First-principles data

Stillinger-Weber (force field) run on Cd2HgS2Te (space group P3m1) finished: G_Hill = 25.44 GPa, VRH-averaged elastic modulus E = 66.07 GPa, elastic stiffness constant C11 = 88.35 GPa, elastic stiffness constant C12 = 37.34 GPa, elastic stiffness constant C13 = 35.79 GPa, elastic stiffness constant C33 = 97.72 GPa